Q: What does GFN1-xTB (tight binding) give for ReMo$_3$S$_8$ (Imm2) (-2.4% uniaxial strain along [100]) (remark: doubtful: it relaxed to a cell whose proportions differ from the given one's by over 8%)?
A: The DOS within ~0.4 eV of E$_F$ is 0.238 states/eV per atom, the strain energy is 3.552 meV per atom and the uniaxial stress σ (positive in tension) is -2.607 GPa.

Task: estimate the PBE+D3(BJ) result for TaWMo2S8 (Pmm2).
Answer: DOS within ~0.4 eV of E$_F$ 0.229 states/eV per atom

Task: estimate the DFT (LDA) result for Nb$_3$Ta$_3$C$_2$S$_4$ (P-3m1).
Answer: DOS within ~0.4 eV of E$_F$ 0.693 states/eV per atom

Q: What does WC give for Mo$_2$W$_3$TaN$_6$ (P3m1) (+1.6% biaxial strain in the (0001) plane)?
A: The DOS within ~0.4 eV of E$_F$ is 0.519 states/eV per atom.

Q: What does DFT-PBEsol give for ZrNbSi2 (Pmc21)?
A: The DOS within ~0.4 eV of E$_F$ is 0.459 states/eV per atom.

Q: What does DFT-PBE give for Ta3SnO6 (P63/mcm) (remark: doubtful)?
A: The DOS within ~0.4 eV of E$_F$ is 0.231 states/eV per atom.

Task: estimate the DFT-PBE result for a 2D slab of WTe$_2$.
Answer: DOS within ~0.4 eV of E$_F$ 0.221 states/eV per atom

Task: estimate the DFT-PBE result for Ru$_2$Mg$_3$ (P4$_1$32) (+1% biaxial strain in the (001) plane).
Answer: DOS within ~0.4 eV of E$_F$ 0.534 states/eV per atom, strain energy 1.574 meV per atom and mean in-plane stress σ$_∥$ (positive = tensile) 1.552 GPa

Task: estimate the DFT-PBE result for Pt2Si (Pnma) (on the lattice of Ni2Si).
Answer: DOS within ~0.4 eV of E$_F$ 0.264 states/eV per atom

Q: What does LAK give for NbTaC$_2$ (P-6) (-2.4% biaxial strain in the (0001) plane)?
A: The DOS within ~0.4 eV of E$_F$ is 0.385 states/eV per atom.

Q: What does WC give for Ni$_2$CoFe$_5$B$_8$ (Pm) (+2% uniaxial strain along [100])?
A: The DOS within ~0.4 eV of E$_F$ is 0.625 states/eV per atom, the near-E$_F$ spin polarization is -47.31 % and the maximum atom-resolved spin moment is 1.058 μ_B.

Q: What does rSCAN give for NbZrSi$_2$O$_8$ (P1) (remark: doubtful)?
A: The DOS within ~0.4 eV of E$_F$ is 0.339 states/eV per atom.

Task: estimate the DFT-PBE result for W$_5$GeSi$_9$ (Fmm2) (-1% biaxial strain in the (001) plane).
Answer: DOS within ~0.4 eV of E$_F$ 0.151 states/eV per atom, strain energy 4.510 meV per atom and mean in-plane stress σ$_∥$ (positive = tensile) -5.114 GPa

Task: estimate the DFT-r2SCAN result for HfRe2 (P63/mmc) (+1.5% biaxial strain in the (0001) plane).
Answer: DOS within ~0.4 eV of E$_F$ 0.801 states/eV per atom, strain energy 10.41 meV per atom and mean in-plane stress σ$_∥$ (positive = tensile) 6.397 GPa

Task: estimate the DFT-r2SCAN result for HfZrN2 (C2/m) (on the lattice of HfTiN2).
Answer: DOS within ~0.4 eV of E$_F$ 0.270 states/eV per atom

Q: What does DFT-PBE give for Nb$_2$Zr$_4$C$_3$N$_3$ (P-3m1) (+1.2% uniaxial strain along [11-20])?
A: The DOS within ~0.4 eV of E$_F$ is 0.294 states/eV per atom.

Q: What does DFT-PBEsol give for Ru$_3$TiO$_8$ (P2/m) (-3% biaxial strain in the (001) plane)?
A: The DOS within ~0.4 eV of E$_F$ is 0.660 states/eV per atom, the strain energy is 16.23 meV per atom and the mean in-plane stress σ$_∥$ (positive = tensile) is -7.595 GPa.

Task: estimate the RPBE result for NaSbSTe (Pmm2) (at 2 GPa) (remark: doubtful).
Answer: DOS within ~0.4 eV of E$_F$ 0.212 states/eV per atom

Task: estimate the DFT-PBE result for Pd$_2$Co$_3$Si$_{10}$ (C2/m) (on the lattice of Co3Ni2Si10).
Answer: DOS within ~0.4 eV of E$_F$ 0.197 states/eV per atom

Task: estimate the DFT-PBEsol result for LaRu3Si2 (P6/mmm) (started as P63/mcm).
Answer: DOS within ~0.4 eV of E$_F$ 0.860 states/eV per atom and energy difference ΔE with respect to the P6/mmm phase 0.98 meV per atom

Q: What does DFT-PBEsol give for spinel Ti$_2$LiO$_4$ (Fd-3m) (+3% biaxial strain in the (001) plane)?
A: The DOS within ~0.4 eV of E$_F$ is 0.336 states/eV per atom, the strain energy is 11.18 meV per atom and the mean in-plane stress σ$_∥$ (positive = tensile) is 5.526 GPa.

Q: What does DFT-r2SCAN give for PtS2 (Pa-3)?
A: The DOS within ~0.4 eV of E$_F$ is 0.613 states/eV per atom.

Task: estimate the DFT-PBEsol result for Ag$_6$TeSe$_5$ (P3m1) (-0.75% uniaxial strain along [0001]).
Answer: DOS within ~0.4 eV of E$_F$ 0.338 states/eV per atom, strain energy 0.322 meV per atom and uniaxial stress σ (positive in tension) -0.512 GPa

Q: What does DFT (LDA) give for WNbSe$_4$ (P-3m1)?
A: The DOS within ~0.4 eV of E$_F$ is 0.388 states/eV per atom.

Q: What does PBE+D3(BJ) give for TaSeS (P-6m2) (remark: doubtful)?
A: The DOS within ~0.4 eV of E$_F$ is 0.627 states/eV per atom.

Q: What does optB88-vdW give for Nb$_5$TaP$_6$ (Imm2) (+2.4% biaxial strain in the (010) plane)?
A: The DOS within ~0.4 eV of E$_F$ is 0.284 states/eV per atom.

Q: What does DFT-PBE give for NaSnS2 (R-3m)?
A: The DOS within ~0.4 eV of E$_F$ is 0.442 states/eV per atom.

Task: estimate the DFT-PBE result for In$_2$B$_5$P$_7$ (R3m).
Answer: DOS within ~0.4 eV of E$_F$ 0.223 states/eV per atom

Task: estimate the SCAN result for C14 VBe$_2$ (remark: doubtful).
Answer: DOS within ~0.4 eV of E$_F$ 0.623 states/eV per atom

Q: What does DFT (LDA) give for PbRuO4 (Cmmm)?
A: The DOS within ~0.4 eV of E$_F$ is 0.614 states/eV per atom and the maximum atom-resolved spin moment is 0.864 μ_B.

Task: estimate the DFT (LDA) result for Ta$_2$W$_2$Se$_7$Te (P3m1).
Answer: DOS within ~0.4 eV of E$_F$ 0.393 states/eV per atom

Task: estimate the DFT-PBE result for Cr$_2$RbO$_6$ (Fd-3m).
Answer: DOS within ~0.4 eV of E$_F$ 0.427 states/eV per atom, near-E$_F$ spin polarization 68.52 % and maximum atom-resolved spin moment 0.519 μ_B